Computed values

| formula | symmetry | method | modulus of rigidity [GPa] | Young's modulus [GPa] |
|---|---|---|---|---|
| ScNi3 | Cmcm | r²SCAN | 72 | 188 |
| InSbSe | Pm | r2SCAN+rVV10 | 11 | 28 |